Calculated properties

Q: What does r²SCAN+rVV10 give for C16H20Cu2MgN2O22 in P-1?
A: The unsigned quadrupole coupling constant (QCC) of Cu is 60.7 MHz, the highest-frequency Cu NQR line is 31.0 MHz, the EFG V_zz (Mg) is 0.58 ×10²¹ V/m², the Mg-site field-gradient asymmetry parameter is 0.60, the unsigned quadrupole coupling constant (QCC) of Mg is 2.78 MHz and the highest-frequency Mg NQR line is 0.786 MHz.

Task: estimate the r²SCAN+U+rVV10 result for monoclinic Tl₂FeSbF₆ in P2₁/m.
Answer: unsigned quadrupole coupling constant (QCC) of Sb 822 MHz and highest-frequency Sb NQR line 247 MHz

Q: What does r2SCAN give for orthorhombic LaPdZn₂Al in Imm2?
A: The unsigned quadrupole coupling constant (QCC) of Pd is 58.5 MHz, the highest-frequency Pd NQR line is 16.8 MHz, the EFG V_zz (Al) is -1.42 ×10²¹ V/m², the Al-site field-gradient asymmetry parameter is 0.61, the unsigned quadrupole coupling constant (QCC) of Al is 5.03 MHz and the highest-frequency Al NQR line is 1.42 MHz.

Task: estimate the r2SCAN result for Sr2LaSbO6 in R-3.
Answer: unsigned quadrupole coupling constant (QCC) of La 56.4 MHz, highest-frequency La NQR line 12.1 MHz, EFG V_zz (Sb) -0.63 ×10²¹ V/m², Sb-site field-gradient asymmetry parameter 0.00, unsigned quadrupole coupling constant (QCC) of Sb 8.26 MHz and highest-frequency Sb NQR line 2.48 MHz

Task: estimate the r²SCAN+U result for monoclinic SrBiCoRuO₆ in Pc.
Answer: unsigned quadrupole coupling constant (QCC) of Bi 394 MHz, highest-frequency Bi NQR line 64.5 MHz, EFG V_zz (Co) 9.44 ×10²¹ V/m², Co-site field-gradient asymmetry parameter 0.19, unsigned quadrupole coupling constant (QCC) of Co 95.8 MHz and highest-frequency Co NQR line 20.5 MHz

Task: estimate the r2SCAN result for orthorhombic LaAc₂CuS₅ in Cmc2₁.
Answer: unsigned quadrupole coupling constant (QCC) of Cu 17.5 MHz and highest-frequency Cu NQR line 8.76 MHz

Task: estimate the r2SCAN result for rhombohedral Ca₂RuZn₃ in R3̄m.
Answer: unsigned quadrupole coupling constant (QCC) of Ru 39.5 MHz, highest-frequency Ru NQR line 11.8 MHz, EFG V_zz (Zn) -8.53 ×10²¹ V/m², Zn-site field-gradient asymmetry parameter 0.13, unsigned quadrupole coupling constant (QCC) of Zn 25.2 MHz and highest-frequency Zn NQR line 7.52 MHz

Task: estimate the r2SCAN result for BaZnF4 in I41/a.
Answer: unsigned quadrupole coupling constant (QCC) of Zn 6.96 MHz, highest-frequency Zn NQR line 2.09 MHz, EFG V_zz (F) 7.37 ×10²¹ V/m² and F-site field-gradient asymmetry parameter 0.13

Q: What does r²SCAN+U give for monoclinic ordered Ba₂FeW₀.₅Mo₀.₅O₆ in C2?
A: The unsigned quadrupole coupling constant (QCC) of Mo is 1.30 MHz and the highest-frequency Mo NQR line is 0.389 MHz.

Q: What does r2SCAN give for hexagonal MgCo₃B₂ in P6/mmm?
A: The unsigned quadrupole coupling constant (QCC) of Co is 29.7 MHz, the highest-frequency Co NQR line is 6.34 MHz, the EFG V_zz (B) is -0.06 ×10²¹ V/m², the B-site field-gradient asymmetry parameter is 0.00, the unsigned quadrupole coupling constant (QCC) of B is 0.055 MHz and the highest-frequency B NQR line is 0.027 MHz.

Task: estimate the r²SCAN+rVV10 result for LaY2ScSb4 in P2/m.
Answer: unsigned quadrupole coupling constant (QCC) of Sc 1.30 MHz and highest-frequency Sc NQR line 0.274 MHz

Task: estimate the r²SCAN+U result for rhombohedral Rb₂Nb₆VCl₁₈ in R3̄.
Answer: unsigned quadrupole coupling constant (QCC) of Nb 56.2 MHz, highest-frequency Nb NQR line 9.37 MHz, EFG V_zz (V) -0.16 ×10²¹ V/m², V-site field-gradient asymmetry parameter 0.00, unsigned quadrupole coupling constant (QCC) of V 0.201 MHz and highest-frequency V NQR line 0.043 MHz